compound	case	functional	remark	adsorption energy, negative when adsorption is favourable [eV]
hexafluorobutadiene adsorbed on bare bixbyite Y2O3(111)	undissociated, 0.52 molecules/nm²	ωB97M-V//r2SCAN+rVV10	not checked against measurements; at best metastable, as a reacted form is lower in r2SCAN+rVV10	-3.15
RuCp2 adsorbed on Si(111), with one F on each top Si atom	undissociated, 0.87 molecules/nm²	HSE06-D3//r2SCAN+rVV10	not checked against measurements; the gap nearly closes, so it's sensitive to the cell and method; an idealized termination	-0.38